Computed values

Calculations on Hg4Zn2S3Se3 (P3m1) with DFT (PBEsol) yield a lowest optical phonon frequency at Γ (imaginary shown as negative) of 17.58 cm^-1.
With DFT (PBEsol), we obtain for HfGeP (P4/nmm) a formation energy from the elements of -0.80 eV per atom.
With HSE06 hybrid DFT, we obtain for cubic Rb2AgAsF6 (Fm-3m) a calculated band-gap energy of 3.75 eV.
Calculations on trigonal Sc5InN6 (P-3m1) with DFT (PBEsol) yield a formation energy from the elements of -1.71 eV per atom.
With SCAN, we obtain for hexagonal CoGe2Al6 (P-62m) a calculated band-gap energy of 0.00 eV.
Calculations on orthorhombic Co4ZrTaSi4 (Cmmm) with PET-OMat-S (machine-learned potential) yield a G_H of 92.20 GPa, a VRH Young's modulus of 237.8 GPa, a highest zone-center phonon frequency of the computed cell of 513.1 cm^-1, an energy of mixing ΔE_mix (reference states: Co2ZrSi2 and Co2TaSi2, both in space group I4/mmm) of 0.989 meV per atom, a ν_H of 0.290 and a polycrystalline longitudinal sound velocity of 6.304 km s⁻¹.
With HSE06 hybrid DFT, we obtain for orthorhombic La2Pt2Zn (Immm) a K_0 of 96 GPa.
Calculations on tetragonal La5AgS8 (I-4) with r2SCAN meta-GGA (remark: without LO-TO splitting) yield a highest phonon wavenumber at q = 0 (without LO–TO splitting) of 288 cm^-1.